DFT results

Crystal & Space group & Case & Method & Electronic density of states near the Fermi level (within about 0.4 eV) [states/eV per atom] \\
\hline
La8As3PSe4 & R-3m & neutral P-on-As antisite, 32-atom cell & r²SCAN+D4+SOC & 0.421 \\